r2SCAN+rVV10 shifted to the HSE06 gap gives triclinic C₁₂H₂₂O₆Zn (P-1) a refractive index at 589 nm (at 31° from b) of 1.52, a refractive index at 589 nm (at 12° from c) of 1.66 and a refractive index at 589 nm (at 41° from a) of 1.82.
r2SCAN shifted to the HSE06 gap gives tetragonal AgKNaPS₄ (I-4) a refractive index at 589 nm (across c) of 2.21 and a refractive index at 589 nm (along c) of 2.12.
r2SCAN+rVV10 shifted to the HSE06 gap predicts that InGa3Se4 (P63mc) has a refractive index at 589 nm (across c) of 2.92 and a refractive index at 589 nm (along c) of 2.96.
r2SCAN shifted to the HSE06 gap predicts that monoclinic Li₄O₆PdSn (C2) has a refractive index at 589 nm (perpendicular to the ab plane) of 2.14, a refractive index at 589 nm (along a) of 2.25 and a refractive index at 589 nm (along b) of 2.26.